Computed values

r²SCAN gives N on Si's site near the interface of pseudomorphic Si0.75Ge0.25 on Si(001) (3.1-Å depth into Si0.75Ge0.25 relative to interface 1, bonded to 4 Si atoms) (remark: one site in one model; shallow levels aren't counted) an equilibrium charge state with E_F = E_VBM of Si0.75Ge0.25 of 0.00 e and a thermodynamically stable charge state at E_F = E_CBM in Si0.75Ge0.25 of -1 e.